DFT results

DFT-r2SCAN gives orthorhombic CaPt₂Zn₅ (Immm) an interband ε2 (3 eV) of 6.8 and an interband ε2 (5 eV) of 4.9.
DFT-r2SCAN gives tetragonal Ba₂AgAu₃Al₄ (P-4m2) an interband ε2 (0.5 eV) of 90, an interband ε2 (0.75 eV) of 48, an interband ε2 (1 eV) of 34, an interband ε2 (1.25 eV) of 29, an interband ε2 (1.5 eV) of 24 and an interband ε2 (2 eV) of 16.
DFT-r2SCAN gives orthorhombic TiTa₅Mn₆ (Cmmm) an interband ε2 (0.5 eV) of 5.2, an interband ε2 (0.75 eV) of 9.3, an interband ε2 (1 eV) of 10, an interband ε2 (1.25 eV) of 12, an interband ε2 (1.5 eV) of 21 and an interband ε2 (2 eV) of 34.
DFT-r2SCAN gives orthorhombic ordered Zr₀.₂₅Ti₀.₇₅N (Cmmm) an interband ε2 (0.5 eV) of 37, an interband ε2 (0.75 eV) of 9.3, an interband ε2 (1 eV) of 5.0, an interband ε2 (1.25 eV) of 4.0, an interband ε2 (1.5 eV) of 2.7 and an interband ε2 (2 eV) of 1.8.
DFT-r2SCAN predicts that tetragonal SrPd₈Zn₄ (I4/mmm) has an interband ε2 (0.5 eV) of 63, an interband ε2 (0.75 eV) of 39, an interband ε2 (1 eV) of 29, an interband ε2 (1.25 eV) of 22, an interband ε2 (1.5 eV) of 22 and an interband ε2 (2 eV) of 17.
DFT-r2SCAN gives tetragonal Hf₂TaZn (P4/mmm) an interband ε2 (3 eV) of 14 and an interband ε2 (5 eV) of 10.
DFT-r2SCAN gives monoclinic Mo₂Rh₃Ir₃ (Pm) an interband ε2 (0.5 eV) of 73, an interband ε2 (0.75 eV) of 65, an interband ε2 (1 eV) of 46, an interband ε2 (1.25 eV) of 42, an interband ε2 (1.5 eV) of 45 and an interband ε2 (2 eV) of 49.
DFT-r2SCAN predicts that Ba2PdCu3Sb4 (P-4m2) has an interband ε2 (3 eV) of 13 and an interband ε2 (5 eV) of 7.3.
DFT-r2SCAN gives tetragonal LaPd₂In₂ (I4/mmm) an interband ε2 (3 eV) of 9.1 and an interband ε2 (5 eV) of 5.5.
DFT-r2SCAN predicts that orthorhombic La₂Cu₃Ga (Pmm2) has an interband ε2 (0.5 eV) of 115, an interband ε2 (0.75 eV) of 64, an interband ε2 (1 eV) of 46, an interband ε2 (1.25 eV) of 27, an interband ε2 (1.5 eV) of 22 and an interband ε2 (2 eV) of 9.7.
DFT-r2SCAN gives cubic Au₃Cd (Pm-3m) an interband ε2 (0.5 eV) of 32, an interband ε2 (0.75 eV) of 8.6, an interband ε2 (1 eV) of 4.1, an interband ε2 (1.25 eV) of 2.5, an interband ε2 (1.5 eV) of 1.8 and an interband ε2 (2 eV) of 4.4.
DFT-r2SCAN gives cubic YRhPtIn (F-43m) an interband ε2 (3 eV) of 9.8 and an interband ε2 (5 eV) of 7.5.
DFT-r2SCAN predicts that orthorhombic SrAl₂Ge₂ (Pnma) has an interband ε2 (0.5 eV) of 1.5, an interband ε2 (0.75 eV) of 1.3, an interband ε2 (1 eV) of 1.8, an interband ε2 (1.25 eV) of 3.0, an interband ε2 (1.5 eV) of 5.2 and an interband ε2 (2 eV) of 19.
DFT-r2SCAN predicts that D019 trinickel aluminide has an interband ε2 (3 eV) of 9.8 and an interband ε2 (5 eV) of 8.1.
DFT-r2SCAN gives PrGeSi (Imma) an interband ε2 (3 eV) of 14 and an interband ε2 (5 eV) of 10.
DFT-r2SCAN gives tetragonal Ba₂Pd₄PtSb₃ (P-4m2) an interband ε2 (0.5 eV) of 59, an interband ε2 (0.75 eV) of 27, an interband ε2 (1 eV) of 16, an interband ε2 (1.25 eV) of 16, an interband ε2 (1.5 eV) of 16 and an interband ε2 (2 eV) of 12.
DFT-r2SCAN gives CaMgIn (P63/mmc) an interband ε2 (3 eV) of 13 and an interband ε2 (5 eV) of 3.8.
DFT-r2SCAN predicts that orthorhombic Ca₃Pt₂Ga₃ (Cmcm) has an interband ε2 (3 eV) of 8.6 and an interband ε2 (5 eV) of 6.2.
r2SCAN+rVV10 gives hexagonal YbAgBi (P6₃mc) an interband ε2 (3 eV) of 24 and an interband ε2 (5 eV) of 6.5.
DFT-r2SCAN predicts that orthorhombic BaAgGa₂Si (Imm2) has an interband ε2 (3 eV) of 16 and an interband ε2 (5 eV) of 6.7.
DFT-r2SCAN gives orthorhombic Sr₃Mg₉Zn₂ (Immm) an interband ε2 (3 eV) of 5.3 and an interband ε2 (5 eV) of 1.9.
DFT-r2SCAN predicts that tetragonal Ni₂FeGe (P4/mmm) has an interband ε2 (3 eV) of 14 and an interband ε2 (5 eV) of 8.7.
r2SCAN+rVV10 gives YScBiTe (R3m) an interband ε2 (3 eV) of 10 and an interband ε2 (5 eV) of 9.2.
DFT-r2SCAN gives orthorhombic Ba₃Pd₂Ga₂ (Immm) an interband ε2 (3 eV) of 6.9 and an interband ε2 (5 eV) of 4.1.
DFT-r2SCAN predicts that MgIrAuZn (Pmmm) has an interband ε2 (0.5 eV) of 56, an interband ε2 (0.75 eV) of 32, an interband ε2 (1 eV) of 23, an interband ε2 (1.25 eV) of 23, an interband ε2 (1.5 eV) of 22 and an interband ε2 (2 eV) of 19.
DFT-r2SCAN gives orthorhombic LaTi₄N₆ (Cmcm) an interband ε2 (3 eV) of 13 and an interband ε2 (5 eV) of 9.0.
DFT-r2SCAN gives Nd2Co3Al9 (Cmcm) an interband ε2 (3 eV) of 20 and an interband ε2 (5 eV) of 11.
DFT-r2SCAN predicts that Pt3AgP (C2/m) has an interband ε2 (3 eV) of 9.8 and an interband ε2 (5 eV) of 8.2.
DFT-r2SCAN predicts that orthorhombic Y₄Ge₂C (Cmce) has an interband ε2 (0.5 eV) of 24, an interband ε2 (0.75 eV) of 19, an interband ε2 (1 eV) of 17, an interband ε2 (1.25 eV) of 16, an interband ε2 (1.5 eV) of 16 and an interband ε2 (2 eV) of 14.
DFT-r2SCAN gives tetragonal Ta₅Mo₄Zn (P4/mmm) an interband ε2 (3 eV) of 20 and an interband ε2 (5 eV) of 16.
DFT-r2SCAN predicts that orthorhombic Sr₂Pt₄Zn₅ (Fmmm) has an interband ε2 (0.5 eV) of 60, an interband ε2 (0.75 eV) of 31, an interband ε2 (1 eV) of 39, an interband ε2 (1.25 eV) of 35, an interband ε2 (1.5 eV) of 25 and an interband ε2 (2 eV) of 14.
DFT-r2SCAN gives Pt2Cu2ZnGa2 (C2/m) an interband ε2 (3 eV) of 9.9 and an interband ε2 (5 eV) of 8.5.